At the HSE06 on r2SCAN geometries level, an O atom (neighbours Zn at 1.95 Å (which has 4 O), In at 2.18 Å (5 O), In at 2.21 Å (4 O), In at 2.26 Å (5 O); 3.16 Å from the defect) at an O vacancy (charge +1; the missing O was bonded to 2 In and 1 Zn; nearest metals In at 1.9 Å, In at 2.2 Å, Zn at 2.5 Å, Ga at 3.4 Å and Ga at 3.6 Å) in a-InGaZnO4 (remark: not checked against measurements; a learned potential made the glass; this form is never the stable one in HSE06) shows a ¹⁷O isotropic hyperfine coupling constant of -35.9 MHz, a smallest-magnitude principal value of the ¹⁷O hyperfine tensor of -28.7 MHz, an intermediate-magnitude ¹⁷O A-tensor principal component of -28.9 MHz and a largest-magnitude principal value of the ¹⁷O hyperfine tensor of -50.0 MHz.
According to HSE06 on r2SCAN geometries, an O atom (neighbours Zn at 1.90 Å (which has 2 O), Ga at 1.97 Å (5 O), Zn at 2.07 Å (3 O), Zn at 2.16 Å (5 O); 2.45 Å from the defect) at an O vacancy holding one H (charge 0; as H on metal; the missing O was bonded to 1 Ga and 3 Zn; nearest metals Zn at 1.8 Å, Ga at 1.8 Å, Zn at 2.9 Å, Zn at 3.4 Å and Zn at 3.4 Å) in amorphous In-Ga-Zn-O (In:Ga:Zn = 1:1:2) (remark: not checked against measurements; a learned potential made the glass; this form is never the stable one in HSE06) has a ¹⁷O isotropic hyperfine coupling constant of -34.9 MHz, a smallest-magnitude principal value of the ¹⁷O hyperfine tensor of -26.1 MHz, an intermediate-magnitude ¹⁷O A-tensor principal component of -26.4 MHz and a largest-magnitude principal value of the ¹⁷O hyperfine tensor of -52.1 MHz.